DFT results

RbPaSe₃ (Pm3̄m), element: Rb / r2SCAN+rVV10, harmonic / r2SCAN wavenumber of the lowest Γ-point optical phonon (negative when imaginary): 51 1/cm / max. phonon frequency at q = 0 (r2SCAN, without NAC): 195 1/cm / ω_min at cell-doubling q-points (r2SCAN, negative if imaginary): -27 1/cm / phonon ω_min (r2SCAN, negative if imaginary, else 0): -27 1/cm / highest frequency in the r²SCAN phonon dispersion: 272 1/cm / ω_tilt of the octahedra in r2SCAN (< 0 if imaginary): -27 1/cm
KAgS (P6̄m2), element: K / r2SCAN, harmonic / r2SCAN wavenumber of the lowest Γ-point optical phonon (negative when imaginary): 104 1/cm / max. phonon frequency at q = 0 (r2SCAN, without NAC): 205 1/cm / ω_min at cell-doubling q-points (r2SCAN, negative if imaginary): 45 1/cm / phonon ω_min (r2SCAN, negative if imaginary, else 0): 0 1/cm / highest frequency in the r²SCAN phonon dispersion: 291 1/cm / r²SCAN mean phonon frequency: 131 1/cm
bismuth oxysulfide (Pnnm), element: O / r2SCAN, harmonic / r2SCAN wavenumber of the lowest Γ-point optical phonon (negative when imaginary): 17 1/cm / max. phonon frequency at q = 0 (r2SCAN, without NAC): 546 1/cm / ω_min at cell-doubling q-points (r2SCAN, negative if imaginary): 13 1/cm / phonon ω_min (r2SCAN, negative if imaginary, else 0): 0 1/cm / highest frequency in the r²SCAN phonon dispersion: 546 1/cm / r²SCAN mean phonon frequency: 214 1/cm
Ac₂HAsO₂ (Imm2) / r2SCAN, harmonic / r2SCAN wavenumber of the lowest Γ-point optical phonon (negative when imaginary): 56 1/cm / max. phonon frequency at q = 0 (r2SCAN, without NAC): 1900 1/cm / ω_min at cell-doubling q-points (r2SCAN, negative if imaginary): 16 1/cm / phonon ω_min (r2SCAN, negative if imaginary, else 0): 0 1/cm / highest frequency in the r²SCAN phonon dispersion: 2021 1/cm / r²SCAN mean phonon frequency: 311 1/cm